DFT results

Within BLYP, the neutral nitrogen interstitial in tungsten ruthenium silicide (WRu3Si2) (No. 123) (24-atom cell) (remark: doubtful) is found to have a density of states within about 0.4 eV of the Fermi level of 0.406 states/eV per atom.

Pt substituting for Ni in Rb2NiBr4Cl2 (I4/mmm) (1 in 4) was studied in PBEsol, where its density of states within about 0.4 eV of the Fermi level equals 0.256 states/eV per atom.

Within HSE06, neutral antisite platinum on the germanium sublattice in platinum germanide (Pt7Ge) (No. 225) (32-atom cell) is found to have a density of states within about 0.4 eV of the Fermi level of 0.911 states/eV per atom.

Y6In2CO (No. 225) was studied in vdW-DF3-opt1, where its density of states within about 0.4 eV of the Fermi level equals 0.415 states/eV per atom.

Neutral antisite vanadium on the nickel sublattice (next to 12 Ni) in VNi7 intermetallic (No. 225) (32-atom cell) was studied in r2SCAN+rVV10, where its density of states within about 0.4 eV of the Fermi level equals 1.042 states/eV per atom, its spin polarisation near the Fermi level equals -36.72 %, its net spin moment of the cell equals 4.47 μB and its largest spin moment on one atom equals 0.815 μB.

A neutral vacant nickel site in Mo2CoNi intermetallic (No. 139) (32-atom cell) was studied in r2SCAN, where its density of states within about 0.4 eV of the Fermi level equals 0.715 states/eV per atom, its spin polarisation near the Fermi level equals 19.17 %, its net spin moment of the cell equals 8.902 μB and its largest spin moment on one atom equals 1.407 μB.

Within r2SCAN, a neutral Cu vacancy (next to 8 Cu and 2 W) in WCu4 (Pm) (30-atom cell) is found to have a density of states within about 0.4 eV of the Fermi level of 0.539 states/eV per atom.

Within rev-vdW-DF2, TiNb3 intermetallic (No. 225) is found to have a density of states within about 0.4 eV of the Fermi level of 1.653 states/eV per atom.

WPt6Ni intermetallic (No. 123) was studied in PBEsol, where its density of states within about 0.4 eV of the Fermi level equals 1.084 states/eV per atom, its spin polarisation near the Fermi level equals -13.75 % and its largest spin moment on one atom equals 0.393 μB.

A neutral Cr vacancy in LaCr6S8 (R-3) (30-atom cell) was studied in r2SCAN (remark: doubtful: the run may have ended in a false, metastable or unconverged electronic or spin state), where its density of states within about 0.4 eV of the Fermi level equals 0.231 states/eV per atom, its spin polarisation near the Fermi level equals 1.18 %, its net spin moment of the cell equals 10 μB and its largest spin moment on one atom equals 2.715 μB.

Within mBEEF, TiNb2Ga4 intermetallic (No. 139) is found to have a density of states within about 0.4 eV of the Fermi level of 0.395 states/eV per atom.

manganese tin selenide (MnSnSe4) (No. 12) was studied in r2SCAN+rVV10, where its density of states within about 0.4 eV of the Fermi level equals 0.231 states/eV per atom, its spin polarisation near the Fermi level equals 34.16 % and its largest spin moment on one atom equals 3.447 μB.